When AuInScZn [F-43m] is calculated with GGA-PBEsol, the shear modulus (Hill average) is 29.06 GPa, the Young's modulus (Hill average) is 79.61 GPa, the elastic constant C11 is 116.4 GPa, the elastic constant C12 is 94.87 GPa, the elastic constant C44 is 54.94 GPa and the Poisson's ratio (Hill average) is 0.370.
We ran r²SCAN+D3(BJ) on ordered Hf0.6Zr0.4Se1.2Te0.8 [P3m1] and found that its lattice constant a is 3.840 Å and its lattice constant c is 32.23 Å.
We ran SCAN+rVV10 on a Cl dopant on a Se site (next to 6 Pb) in PbSe2Sn [R-3m] (1-in-16 replacement) (remark: doubtful: it includes the strain energy of another functional's geometry) and found that its substitution energy is -0.34 eV.
We ran TM on Mo6Ni7 [R-3m] and found that its density of states within about 0.4 eV of the Fermi level is 1.192 states/eV per atom.
When ordered Cs0.5Rb0.5KPtTe2 [C2] is calculated with GGA-PBEsol (remark: doubtful), the hole mass (harmonic mean over directions) is 0.900 m_e.
When a neutral vacant Rh site in Rh3Ti4 [R-3] (in the rhodium-rich limit, using a cell of 28 atoms) is calculated with r²SCAN, the formation energy is 2.27 eV.
We ran r²SCAN on RuCoNiCu2Al5 [Amm2] and found that its Poisson's ratio (Hill average) is 0.270, its longitudinal speed of sound in a polycrystal is 6.682 km/s, its transverse speed of sound in a polycrystal is 3.751 km/s and its elastic Debye temperature is 536.2 K.
When neutral antisite Zn on the Mg sublattice in CoMg2Zn3 [R-3m] (24-atom supercell, elemental reference states) is calculated with r²SCAN (remark: doubtful), the formation energy is 0.49 eV.
We ran OFR2 on the (100) surface of La4CoCl5 [C2/m] (16.0 Å film) and found that its electron affinity is 2.24 eV.
We ran r²SCAN on neutral antisite Si on the Ga sublattice in Ga3NiSi2Y3 [P31m] (27-atom supercell) and found that its mean outward shift of the defect site's first shell of neighbours is -0.037 Å and its largest shift of a host atom is 0.097 Å.
We ran rVV10 on Ta2WVS8 [Pmm2] and found that its density of states within about 0.4 eV of the Fermi level is 0.438 states/eV per atom and its largest spin moment on one atom is 1.079 μB.
We ran SCAN+rVV10 on a Sb dopant on a Ge site in ordered Ge0.125Si0.875 [R-3m] (biaxially strained by +0.8% in the (0001) plane ({111} in cubic notation), substituted fraction 1/4) and found that its density of states within about 0.4 eV of the Fermi level is 0.429 states/eV per atom.
We ran GGA-PBEsol on ordered CaAl1.5Ga0.5B2O7 [R3] and found that its energy of mixing from CaAl2B2O7 and CaGa2B2O7 in the R-3c structure is -0.609 meV/atom.
We ran GGA-PBEsol on a neutral Hf-on-Fe antisite in HfTiFe2Ir2Ga2 [P-4m2] (32-atom cell) and found that its mean outward shift of the defect site's first shell of neighbours is 0.051 Å and its largest shift of a host atom is 0.133 Å.
We ran GGA-PBEsol on Zr substituting for Ta in Li2TaNbO6 [R3] (1 in 4) and found that its lattice constant a is 5.152 Å, its lattice constant c is 13.88 Å, its mean distance from the doped site to its 6 nearest neighbours is 2.081 Å and its change in volume per atom is 1.213 %.
We ran GGA-PBEsol on SSb2Sc3 [P-3m1] and found that its density of states within about 0.2 eV of the Fermi level is 0.349 states/eV per atom, its shear modulus (Hill average) is 45.83 GPa, its Young's modulus (Hill average) is 115.7 GPa, its elastic constant C11 is 131.3 GPa, its elastic constant C12 is 43.29 GPa and its elastic constant C13 is 63.78 GPa.
We ran rMS-RPBEl on Sc6P3Sb2Bi [C2/m] (remark: doubtful: it includes the strain energy of another functional's geometry) and found that its formation energy is -1.18 eV per atom.
When a Ti dopant on a Sc site (site 1 of 3) in ordered Sc0.375Ga0.125Al0.5N [Cm] (1-in-6 replacement) is calculated with HISS (remark: doubtful), the calculated widest gap near the Fermi level is 2.922 eV.
We ran GGA-PBEsol on a Sn dopant on a Mg site (site 2 of 3) in InMg7 [P-6m2] (4.76% Sn substitution) and found that its density of states within about 0.4 eV of the Fermi level is 0.420 states/eV per atom.
When the (100) surface of Ti5Si [Cmmm] (9.8 Å film) is calculated with PET-OMAD-S (machine-learned potential), the surface energy is 1.75 J/m².
When the (11-20) surface plane of F6IrK [R-3m] (11.4-Å-thick slab) is calculated with GGA-PBEsol, the largest spin moment on one atom is 1.007 μB.
When Bi2GaHf3Zr3 [P-62m] is calculated with r²SCAN+rVV10+SOC (remark: doubtful: it includes the strain energy of another functional's geometry), the formation energy is -0.49 eV per atom.
We ran GGA-PBEsol on a neutral Ga vacancy in ZrPtGa [P63/mmc] (36-atom cell) and found that its density of states within about 0.4 eV of the Fermi level is 0.617 states/eV per atom.
We ran PBEsol+DMFT on a P dopant on a C site in CMn3Zn [Pm-3m] (25% P substitution) and found that its largest lasting moment of a d shell in the paramagnet is 1.986 μB and its largest instantaneous moment of a d shell is 2.660 μB.